Compound & Functional & Remark & log₁₀ of the forward rate constant k$_{f}$ (s⁻¹) at 200 °C & log₁₀ of the forward rate constant k$_{f}$ (s⁻¹) at 300 °C & log₁₀ of the forward rate constant k$_{f}$ (s⁻¹) at 400 °C & log10 of the backward rate constant in site⁻¹ s⁻¹ at 300 °C and unit coverages \\
\hline
SiHCl$_{2}$* → SiHCl* + Cl* on Mo(321) & harmonic transition-state theory on r2SCAN+rVV10//rev-vdW-DF2 & the same calculation in rev-vdW-DF2 missed its lab check on barriers & 12.3 & 12.4 & 12.4 & 1.7 \\